Crystal & Symmetry & System & Method & Remark & Result & experimental value \\
\hline
Co$_2$Ge$_3$ (0 1 0) & No. 15 & 4.9-Å-thick slab & DFT (r2SCAN) & - & surface energy γ 1.05 J m-2 & - \\
Hf$_2$TaAg & No. 40 & - & BEEF-vdW & doubtful: it includes the strain energy of another functional's geometry & E$_{form}$ 0.16 eV per atom & - \\
skutterudite YRu$_4$P$_{12}$ & - & $\mathrm{Sb_{P}}$, 1-in-24 replacement & hybrid DFT (HSE06) & doubtful: the average over energy may be far from the value at the Fermi level itself, and can even change the other way & near-Fermi-level density of states (DOS, window half-width ≈ 0.4 eV) 0.102 states/eV per atom & - \\
Hf2GaN & P63/mmc & (10-10) surface, 8.3 Å film & hybrid DFT (HSE06) & - & near-Fermi-level density of states (DOS, window half-width ≈ 0.2 eV) 0.361 states/eV per atom & - \\
HfNi2As2 & P-3m1 & - & vdW-DF-C09 & doubtful: it includes the strain energy of another functional's geometry & E$_{form}$ -0.50 eV per atom & - \\
Ni$_2$AlP (0 1 0) & No. 14 & 10.9-Å-thick slab & DFT-PBEsol & - & near-Fermi-level density of states (DOS, window half-width ≈ 0.2 eV) 0.434 states/eV per atom & - \\
ordered CrW$_{0.5}$Mo$_{0.5}$C$_2$ & No. 25 & $\mathrm{Co_{Cr}}$ (site 2 of 2), 1-in-8 replacement & DFT (r2SCAN) & - & ΔE$_{sub}$ 1.70 eV & - \\
Na2Ga2GeS6 & Fdd2 & Pb substituting for Ge, 1 in 4 & DFT-PBEsol & - & ΔE$_{sub}$ 1.38 eV & - \\
CrCo$_3$ (0001) & No. 194 & 5.9-Å-thick slab & DFT-PBEsol & doubtful & surface energy γ 2.87 J m-2 & - \\
Ta$_2$NbAsP$_2$ (0 1 0) & No. 38 & 5.0-Å-thick slab & DFT (r2SCAN) & - & surface energy γ 2.42 J m-2 & - \\
Ba2NiB2O6 & C2/m & (010) surface, 7.9 Å film & AM05 & doubtful: it includes the strain energy of another functional's geometry & surface energy γ 0.86 J m-2 & - \\
Ta$_5$WRu$_4$ & No. 123 & - & PET-OMAD-S (machine-learned potential) & - & E$_{form}$ -0.29 eV per atom & - \\
scheelite-type BaWO$_4$ & - & - & DSH & - & calculated largest energy gap near the Fermi level 8.066 eV; calculated gap between the highest occupied and lowest unoccupied levels 8.066 eV & - \\
BaYb$_2$NiO$_5$ (1 0 0) & No. 71 & 3.7-Å-thick slab & PBEsol+SOC & 4f levels left out & valence band maximum below the vacuum level 3.71 eV & - \\
scheelite-type NdAsO$_4$ (0 0 1) & - & 8.6-Å-thick slab & DFT-PBEsol & - & largest atomic spin magnetic moment 2.902 μ_B & - \\
La2GaN3 & C2/c & (001) surface, 11.9 Å film & DFT-PBEsol & - & surface energy γ 1.34 J m-2 & - \\
Ti$_2$F$_3$Br$_3$ & No. 38 & - & rev-vdW-DF2 & - & mean atomic volume 22.9 Å³/atom & - \\
Hf$_2$Fe$_3$Al & No. 194 & - & AM05 & - & near-Fermi-level density of states (DOS, window half-width ≈ 0.4 eV) 0.691 states/eV per atom; spin polarisation near the Fermi level 1.23 %; largest atomic spin magnetic moment 1.405 μ_B & - \\
MgNiSi & I4/mmm & Al substituting for Si, 1 in 10 & DFT-PBEsol & - & ΔE$_{sub}$ 0.64 eV & - \\
RbSmSe$_2$ & No. 166 & - & DFT (r2SCAN) & - & near-Fermi-level density of states (DOS, window half-width ≈ 0.2 eV) 1.266 states/eV per atom; mean Fermi velocity ⟨v$_F$⟩ 0.454 10⁵ m/s; spin polarisation near the Fermi level 99.44 %; largest atomic spin magnetic moment 5.065 μ_B & - \\
AgAl$_7$ & No. 166 & - & DFT (LDA) & - & near-Fermi-level density of states (DOS, window half-width ≈ 0.2 eV) 0.381 states/eV per atom & - \\
TiNbSi$_4$ (1 0 0) & No. 12 & 20.4-Å-thick slab & hybrid DFT (HSE06) & - & work function φ 4.28 eV & - \\
In$_8$GaSn$_6$ (0001) & No. 148 & 12.7-Å-thick slab & HISS & doubtful: it includes the strain energy of another functional's geometry & surface energy γ 0.35 J m-2 & - \\
ordered W$_{0.5}$Mo$_{0.5}$STe & No. 160 & $\mathrm{N_{S}}$ (next to 3 Mo), 1-in-8 replacement & r²SCAN+rVV10 & doubtful: the moment doesn't fit the electron count, so bands are partly filled on this k-mesh & calculated gap between the highest occupied and lowest unoccupied levels 0.000 eV & - \\
S & No. 154 & - & GW (G₀W₀@PBEsol) & - & calculated largest energy gap near the Fermi level 3.169 eV; calculated gap between the highest occupied and lowest unoccupied levels 3.169 eV & S (Fddd): band gap = 2.65 eV (direct) \\
ordered BaMgAl$_{0.25}$Ga$_{0.75}$ & No. 107 & - & DFT (r2SCAN) & - & mean atomic volume 31.0 Å³/atom & - \\
ordered Rb$_{0.5}$K$_{0.5}$HI$_2$ & No. 97 & - & r²SCAN-L & - & mean atomic volume 35.8 Å³/atom & - \\
Cs$_2$PoI$_6$ (1 1 1) & No. 225 & 13.5-Å-thick slab & DFT (LDA) & - & electron affinity 4.49 eV & - \\
HfWSi$_2$C$_4$ & No. 156 & $\mathrm{Ga_{Si}}$ (site 1 of 2), 1-in-8 replacement & hybrid DFT (HSE06) & - & near-Fermi-level density of states (DOS, window half-width ≈ 0.4 eV) 0.256 states/eV per atom & - \\
La$_2$NBi (1 0 0) & No. 129 & 11.9-Å-thick slab & hybrid DFT (HSE06) & - & valence band maximum below the vacuum level 2.88 eV & - \\
AgCuIn$_4$ & No. 69 & $\mathrm{Ni_{Cu}}$, 1-in-4 replacement & DFT (r2SCAN) & - & a 9.438 Å; b-axis lattice constant 9.419 Å; c 11.34 Å; average distance from the impurity site to the 10 nearest atoms 2.788 Å; relative change in mean atomic volume -0.844 % & - \\
Nb$_2$Rh (1 0 1) & No. 140 & 4.0-Å-thick slab & vdW-DF-C09 & - & near-Fermi-level density of states (DOS, window half-width ≈ 0.2 eV) 1.211 states/eV per atom & - \\